Calculated properties

Ni7(TeO3)6Cl2 (R-3) was studied in r2SCAN+U, where its bulk over shear modulus equals 2.45, its longitudinal sound speed equals 4.03 km/s, its transverse sound speed equals 2.07 km/s, its mean sound speed equals 2.32 km/s, its Debye temperature equals 281 K and its minimum lattice thermal conductivity equals 0.75 W/(m K).

Within r2SCAN+rVV10, SSe2Sr6Te3 (C2/m) is found to have a bulk over shear modulus of 1.54, a longitudinal sound speed of 4.13 km/s, a transverse sound speed of 2.43 km/s, a mean sound speed of 2.70 km/s, a Debye temperature of 250 K and a minimum lattice thermal conductivity of 0.49 W/(m K).

Sr2RhRuO6 (R-3) was studied in DFT (r2SCAN), where its bulk over shear modulus equals 2.74, its longitudinal sound speed equals 6.42 km/s, its transverse sound speed equals 3.18 km/s, its mean sound speed equals 3.57 km/s, its Debye temperature equals 463 K and its minimum lattice thermal conductivity equals 1.3 W/(m K).

Within r2SCAN+rVV10, BiSb2Sc3 (Immm) (remark: metallic, and in good metals electrons carry most of the heat) is found to have a bulk over shear modulus of 1.75, a longitudinal sound speed of 4.42 km/s, a transverse sound speed of 2.52 km/s, a mean sound speed of 2.80 km/s, a Debye temperature of 283 K and a minimum lattice thermal conductivity of 0.60 W/(m K).

Within DFT (r2SCAN), quaternary Heusler AlCoFeTi is found to have a bulk over shear modulus of 1.38, a longitudinal sound speed of 7.85 km/s, a transverse sound speed of 4.76 km/s, a mean sound speed of 5.26 km/s, a Debye temperature of 685 K and a minimum lattice thermal conductivity of 1.9 W/(m K).

Within r2SCAN+rVV10, C14H8Cd3N10S6 (P-1) is found to have a bulk over shear modulus of 2.46, a longitudinal sound speed of 3.22 km/s, a transverse sound speed of 1.65 km/s, a mean sound speed of 1.85 km/s, a Debye temperature of 225 K and a minimum lattice thermal conductivity of 0.60 W/(m K).

Fe3ScTa2 (P4/mmm) was studied in DFT (r2SCAN) (remark: metallic, and in good metals electrons carry most of the heat), where its bulk over shear modulus equals 2.00, its longitudinal sound speed equals 4.96 km/s, its transverse sound speed equals 2.71 km/s, its mean sound speed equals 3.03 km/s, its Debye temperature equals 368 K and its minimum lattice thermal conductivity equals 0.96 W/(m K).

Within DFT (r2SCAN), Ba3Ir2Zn7 (I4/mmm) (remark: metallic, and in good metals electrons carry most of the heat) is found to have a bulk over shear modulus of 2.77, a longitudinal sound speed of 3.31 km/s, a transverse sound speed of 1.63 km/s, a mean sound speed of 1.83 km/s, a Debye temperature of 183 K and a minimum lattice thermal conductivity of 0.41 W/(m K).